First-principles data

When the reaction OH* + CF3C2H4SH → C3H4F3S* + H2O on methylated a-SiO2 representing SiOCH, with surface densities of 2.8 nm⁻² for Si-CH3 and 1.4 nm⁻² for OH (1.45 nm² cell) is calculated with ωB97M-V//r²SCAN+rVV10 (remark: r2SCAN+rVV10 missed its lab check on barriers; one patch of a glass that a learned potential made; the slab may have a lower form), the activation barrier from the adsorbed state is 1.82 eV and the transition-state level, with the zero of energy at the separated reactants is 1.07 eV.
We ran RPBE//r²SCAN+rVV10 on the reaction N-H* + Si2Cl6 → N-SiCl3* + SiHCl3 (first ligand exchange; SiCl3 = trichlorosilyl) on (0001) surface of β-Si3N4 covered by 6.0 NH2 and 6.0 NH per nm² (1.50 nm² cell) (remark: r2SCAN+rVV10 missed its lab check on barriers; a higher saddle may lie on the way; other bonds change too) and found that its activation energy from the adsorbed state is 1.33 eV and its overall activation energy, largest rise from any state to a later one, with desorption included is 2.18 eV.
When the reaction GeH3SiH3(g) → GeH2SiH3* + H* (dissociative adsorption) at two neighbouring rebonded atoms at a step's foot (bare Si and bare Si) on otherwise H-covered Si(001)-2×1 with rebonded SB steps (4.73 nm² cell) is calculated with RPBE//r²SCAN+rVV10 (remark: r2SCAN+rVV10 missed its lab check on barriers), the activation energy from the adsorbed state is 0.03 eV, the ΔE‡ measured from the infinitely separated reactants is 0.09 eV, the barrier for the reverse reaction is 2.22 eV and the overall energy barrier (largest rise from any state to a later one) is 0.09 eV.